amorphous SiO2 surface bearing 4.1 OH groups per nm², reaction O-H* + O-Cu(dmap)* → (O)2Cu* + Hdmap (later ligand exchange; following O-H* + Cu(dmap)2 → O-Cu(dmap)* + Hdmap; the grafted Cu is bonded to one O of the surface; dmap = 1-dimethylamino-2-propoxo), surface cell area 1.45 nm² by HSE06-D3(BJ)//r²SCAN+rVV10 with a CCSD(T) cluster correction (remark: r2SCAN+rVV10 missed its lab check on barriers; may be largely strain; one patch of a glass that a learned potential made) => activation barrier (from the start of the path) 0.27 eV, reverse barrier (from the adsorbed products) 0.48 eV